Calculations on Sc11Rh4 (Fm-3m) with r2SCAN yield a nearest-neighbour bond length d(Sc–Rh) of 2.63 Å.
Calculations on Ca2GaMgN (P4/mmm, #123) with r2SCAN yield a nearest-neighbour bond length d(Mg–N) of 2.09 Å, a nearest-neighbour bond length d(Ca–N) of 2.47 Å and a nearest-neighbour bond length d(Ca–Ga) of 3.23 Å.
With r2SCAN, we obtain for Am2BeO7Si2 (P-42_1m, #113) a nearest-neighbour bond length d(Si–O) of 1.61 Å, a nearest-neighbour bond length d(Be–O) of 1.67 Å and a nearest-neighbour bond length d(Am–O) of 2.46 Å.
With r2SCAN, we obtain for TlHgVO5 (C2/c) a nearest-neighbour bond length d(V–O) of 1.70 Å, a nearest-neighbour bond length d(Hg–O) of 2.07 Å and a nearest-neighbour bond length d(Tl–O) of 2.12 Å.
Calculations on CrFe6Ge (Pm-3, #200) with r2SCAN yield a smallest iron–iron separation d_min of 2.29 Å, a nearest-neighbour bond length d(Cr–Fe) of 2.58 Å and a nearest-neighbour bond length d(Fe–Ge) of 2.59 Å.
With r2SCAN, we obtain for Al12Mg16Sb (Cm, #8) a smallest aluminum–aluminum separation d_min of 2.65 Å, a nearest-neighbour bond length d(Mg–Al) of 2.84 Å, a nearest-neighbour bond length d(Al–Sb) of 2.87 Å and a smallest magnesium–magnesium separation d_min of 3.03 Å.
With r2SCAN, we obtain for MnRh3Sb4Sr2 (P-4m2, #115) a nearest-neighbour bond length d(Rh–Sb) of 2.62 Å, a nearest-neighbour bond length d(Mn–Sb) of 2.72 Å and a nearest-neighbour bond length d(Sr–Sb) of 3.48 Å.
Calculations on AgBaNdS3 (Cmcm, #63) with r2SCAN+rVV10 yield a nearest-neighbour bond length d(Ag–S) of 2.52 Å, a nearest-neighbour bond length d(Nd–S) of 2.85 Å and a nearest-neighbour bond length d(Ba–S) of 3.11 Å.
With r2SCAN, we obtain for Ag2Pt2S6U (C2/m, #12) a nearest-neighbour bond length d(Pt–S) of 2.35 Å, a nearest-neighbour bond length d(Ag–S) of 2.51 Å and a nearest-neighbour bond length d(U–S) of 2.54 Å.
With r2SCAN+U, we obtain for Tl2GaNp3O12 (P-1) a nearest-neighbour bond length d(Np–O) of 1.90 Å, a nearest-neighbour bond length d(Ga–O) of 1.94 Å and a nearest-neighbour bond length d(Tl–O) of 2.72 Å.
With r2SCAN, we obtain for Ag2Ca7Pt2 (Imm2, #44) a nearest-neighbour bond length d(Ca–Pt) of 2.94 Å and a nearest-neighbour bond length d(Ca–Ag) of 3.10 Å.
Calculations on ScZr11 (P6/mmm, #191) with r2SCAN yield a smallest zirconium–zirconium separation d_min of 2.93 Å and a smallest scandium–scandium separation d_min of 3.15 Å.
With r2SCAN, we obtain for Sc2HfTiN4 (P2/m) a nearest-neighbour bond length d(Ti–N) of 2.18 Å, a nearest-neighbour bond length d(Hf–N) of 2.21 Å and a nearest-neighbour bond length d(Sc–N) of 2.23 Å.
With r2SCAN+rVV10, we obtain for PdH6C4O4 (P2_1/m, #11) a nearest-neighbour bond length d(H–C) of 1.09 Å, a nearest-neighbour bond length d(C–O) of 1.27 Å and a nearest-neighbour bond length d(Pd–O) of 2.01 Å.
With r2SCAN, we obtain for PtSn2Y2 (C2/m, #12) a nearest-neighbour bond length d(Pt–Sn) of 2.68 Å and a nearest-neighbour bond length d(Y–Pt) of 3.05 Å.
Calculations on Ba6InNi2 (Immm, #71) with r2SCAN yield a smallest nickel–nickel separation d_min of 2.28 Å, a nearest-neighbour bond length d(Ba–Ni) of 3.14 Å and a nearest-neighbour bond length d(Ba–In) of 3.46 Å.
With r2SCAN, we obtain for CaAgSn2 (Cmcm) a nearest-neighbour bond length d(Ag–Sn) of 2.64 Å and a nearest-neighbour bond length d(Ca–Sn) of 3.45 Å.
Calculations on As4Ni3PdTiZr2 (Pm, #6) with r2SCAN yield a nearest-neighbour bond length d(Ni–As) of 2.34 Å, a nearest-neighbour bond length d(Pd–As) of 2.51 Å, a nearest-neighbour bond length d(Ti–As) of 2.54 Å and a nearest-neighbour bond length d(Zr–As) of 2.73 Å.
Calculations on AsCd2FO4 (C2/c, #15) with r2SCAN yield a nearest-neighbour bond length d(As–O) of 1.69 Å, a nearest-neighbour bond length d(Cd–O) of 2.21 Å and a nearest-neighbour bond length d(Cd–F) of 2.27 Å.
With r2SCAN, we obtain for P2Rh5Y2 (P4/mmm, #123) a nearest-neighbour bond length d(Rh–P) of 2.28 Å and a nearest-neighbour bond length d(Y–Rh) of 2.88 Å.
With r2SCAN, we obtain for Ge2La3Pd4Si2 (Immm, #71) a smallest silicon–silicon separation d_min of 2.41 Å, a nearest-neighbour bond length d(Pd–Si) of 2.45 Å, a nearest-neighbour bond length d(Pd–Ge) of 2.52 Å, a nearest-neighbour bond length d(La–Pd) of 3.18 Å and a nearest-neighbour bond length d(La–Si) of 3.26 Å.
With r2SCAN, we obtain for Si3SrY (Cmcm, #63) a smallest silicon–silicon separation d_min of 2.34 Å, a nearest-neighbour bond length d(Y–Si) of 2.90 Å and a nearest-neighbour bond length d(Sr–Si) of 3.22 Å.
With r2SCAN, we obtain for AcN2 (C2/c) a smallest nitrogen–nitrogen separation d_min of 1.31 Å and a nearest-neighbour bond length d(Ac–N) of 2.47 Å.
With r2SCAN, we obtain for InNb6Te8 (P-6, #174) a nearest-neighbour bond length d(Nb–Te) of 2.79 Å and a nearest-neighbour bond length d(In–Te) of 3.37 Å.